Simulation summary

## LiIn2AsTeSe in Imm2
r2SCAN+rVV10 results
magnetic moment: 0.00 μB per atom

## V4Cr2Tc3 in P-3m1
DFT-r2SCAN results
magnetic moment: 0.00 μB per atom

## Ni7Co2O10 in P-1
r2SCAN+U results
magnetic moment: 0.00 μB per atom

## CaMgAl2Si2N6 in P21
DFT-r2SCAN results
magnetic moment: 0.00 μB per atom